DFT results

Formula & Space group & Method & Result \\
\hline
FeNiP & P-62m & DFT-PBE & DOS near E$_{F}$ (about ±0.4 eV) 0.660 states/eV per atom; spin polarization near E$_{F}$ -51.25 %; maximum spin magnetic moment on a single atom 1.401 μB \\
HgZn$_{7}$S$_{8}$ & Pm & GLLB-SC & hole effective mass m$_{h}$* harmonically averaged over directions 0.560 m_e \\